* (101)-oriented alpha-cristobalite SiO2 with 4.9 Q3 Si-OH surface sites per nm², band of the antisymmetric Si-O stretch of O bonded to two Si (mixed with the rock of CH3 bonded to N; one mode per cell) at the reacting site after the step O-SiMe3* + SiH(NMe2)3 → O-SiH(NMe2)2* + SiMe3(NMe2) (earlier: SiMe3(NMe2) binds at O-H and loses NMe2 as HNMe2), 1.6 nm² cell: rev-vdW-DF2 (remark: not checked against measurements; the product may have lower forms) IR intensity per cell with the field normal to the surface 100 km/mol